Within HSE, silicon-site carbon complexed with the oxygen self-interstitial (C_Si–O_i) in alpha-quartz SiO2 (in its lowest form at each charge) (remark: not checked against measurements) is found to have a lowest eigenvalue of the elastic dipole tensor in charge state 0 (positive for lattice expansion) of -9.7 eV, a median of the three elastic dipole tensor eigenvalues for the defect with charge 0 (positive when the crystal tends to expand) of -5.5 eV and a P1 in the 0 charge state (elastic dipole principal values ordered P1 ≥ P2 ≥ P3, positive for dilatation of the crystal) of 9.7 eV.
An O vacancy (charge +1; the missing O was bonded to 2 Ga and 2 Zn; nearest metals Ga at 1.7 Å, Ga at 1.9 Å, Zn at 2.5 Å, Zn at 3.3 Å and Zn at 3.7 Å) in amorphous InGaZnO4 of low density (5.24 g/cm³) was studied in HSE06 on r²SCAN geometries (remark: not checked against measurements; a learned potential made the glass; this form is never the stable one in HSE06), where its root-mean-square width of the entire electron spin resonance spectrum arising from indium, gallium and hydrogen hyperfine interactions equals 50.2 mT, its rms width of the whole ESR spectrum from In, Ga and H hyperfine coupling with the dominant nucleus omitted equals 29.5 mT and its fractional spin participation ratio in a supercell of approximately 170 atoms equals 0.044.